First-principles data

## the gas-phase dissociative ionization e⁻ + CFClI2 → CFI2⁺ + Cl + 2 e⁻
CCSD(T)//ωB97X-D3(BJ) results
minimum energy thermochemically required for the reaction at 0 K: 10.73 eV

## nickel monosilicide (Pnma), lithium diffusion via vacancies, replacing silicon, paired with a silicon vacancy, b the shortest and c the longest axis
PBEsol on r2SCAN geometries results
remark: not checked against measurements; activation energies built on it missed their lab check
energy barrier for migration parallel to [010]: 1.15 eV
upper bound on the 3D migration barrier: 1.63 eV
highest saddle-point energy for solute jumps, relative to the most stable solute–vacancy pair: 0.39 eV